## K₂PdO₃ (P6₃/mcm, no. 193)
DFT-HSE06 results
computed least direct gap: 3.46 eV
computed band gap with spin-orbit coupling: 3.34 eV

## YbNi₅Si₃ (Pnma, no. 62)
DFT-r2SCAN results
states at Fermi level with spin-orbit coupling: 1.11 per eV per atom

## IrB2 (Pmmn)
DFT-r2SCAN results
volume: 9.5 Å³/atom

## Ni₆Cu₂N (Fm3̄m, no. 225)
DFT-r2SCAN results
energy of formation: 0.01 eV/atom

## Ca₂Ni₅B₄ (C2/m, no. 12)
DFT-r2SCAN results
elastic constant (C44): 60.1 GPa
elastic constant (C55): 47.6 GPa
elastic constant (C66): 104 GPa
elastic constant (C15): 30.2 GPa
elastic constant (C25): -9.9 GPa
elastic constant (C35): 6.3 GPa

## Ra2LuIrO6 (Fm-3m)
DFT-r2SCAN results
permittivity at 633 nm (ε1): 6.3
permittivity at 633 nm (ε2): 1.5

## CaLaAgGa (F-43m)
DFT-r2SCAN results
volume: 26.1 Å³/atom

## MnFeCoGe (F-43m)
DFT-r2SCAN results
nearest neighbours (Fe–Co): 2.51 Å
nearest neighbours (Mn–Fe): 2.51 Å
nearest neighbours (Mn–Ge): 2.51 Å

## Y₃MgN (R3̄c, no. 167)
DFT-r2SCAN results
mean Bader charge (Y): 1.19 e
mean Bader charge (Mg): -1.46 e
mean Bader charge (N): -2.10 e

## KTlRuCl₆ (C2, no. 5)
r2SCAN+rVV10 results
field gradient Vzz (Ru): 18.8 ×10²¹ V/m²
field gradient's asymmetry (Ru): 0.83
quadrupole coupling size (Ru): 209 MHz
highest NQR line (Ru): 56.7 MHz

## MgHf₂Rh₂ (P4/mbm, no. 127)
DFT-r2SCAN results
interband ε2 (3 eV): 13
interband ε2 (5 eV): 11

## tricopper silicide (Cu₃Si) (Pmmn, no. 59)
DFT-r2SCAN results
resistivity times mean free path along worst axis: 11.1 ×10⁻¹⁶ Ω m²